Simulation summary

## La2CuGa (Pmmn)
r2SCAN meta-GGA results
Vzz at the La nucleus: -5.07 ×10²¹ V/m²
La-site field-gradient asymmetry parameter: 0.53
magnitude of e²qQ/h at the La site: 25.3 MHz
highest La NQR frequency: 5.25 MHz
Vzz at the Cu nucleus: 3.54 ×10²¹ V/m²
Cu-site field-gradient asymmetry parameter: 0.22